DFT results

Compound & Symmetry & Functional & Modulus of elasticity in shear [GPa] & Modulus of elasticity in tension [GPa] \\
\hline
HfZrCu$_{2}$ & #1 & DFT-r2SCAN & 43 & 116 \\